Computed values

formula	symmetry	theory	result
MgSb2O4	P42/mbc	r2SCAN meta-GGA	(∂Eg/∂T)_V at 300 K -0.51 meV/K; constant-volume zero-point band-gap renormalisation -329 meV; fixed-lattice el-ph ΔEg(300 K) including ZPR -414 meV
Sc₄C₃	#220	r2SCAN meta-GGA	temperature coefficient of the band gap at 300 K 0.04 meV/K; ΔEg(ZPR) -30 meV; band-gap renormalisation ΔEg at T = 300 K -19 meV; Eg(300 K) − Eg(0 K) 11 meV; average electronic permittivity εel 16.20
Rb₆Au₂I₃Br	#12	r2SCAN meta-GGA	(∂Eg/∂T)_V at 300 K -1.31 meV/K; constant-volume zero-point band-gap renormalisation -193 meV; fixed-lattice el-ph ΔEg(300 K) including ZPR -516 meV
HgBeSe₂	#33	r2SCAN meta-GGA	(∂Eg/∂T)_V at 300 K -0.23 meV/K; constant-volume zero-point band-gap renormalisation -73 meV; fixed-lattice el-ph ΔEg(300 K) including ZPR -118 meV